Computed values

crystal, space group, case, functional, highest principal long-wave refractive index, energy of the single oscillator that stands for its dispersion [eV]
Ba4Nb2O9, P321, -, "r2SCAN with the gap of HSE06, with independent particles", 1.98, 9.3
ilmenite CdTiO3, -, -, "r2SCAN with the gap of HSE06, with independent particles", 2.21, 8.1
Ti3GeO8, C222, gap: own, "r2SCAN with the gap of HSE06, with independent particles", 2.20, 7.7
HgTeO4, P2/c, -, "r2SCAN with the gap of HSE06, with independent particles", 2.06, 8.3